[r²SCAN] Ca2Pt2Sn3 (C2/m): formation energy = -0.77 eV per atom
[r²SCAN] Mg3Pd12Bi (P4/mmm): mean interband ε2 from 800 to 2500 nm = 48
[r²SCAN+U] CsMo(SO4)2 (P-3): volume = 15.9 Å³ per atom
[r²SCAN] Sc3Pt4Si4 (Immm): states at the Fermi level = 0.32 per eV per atom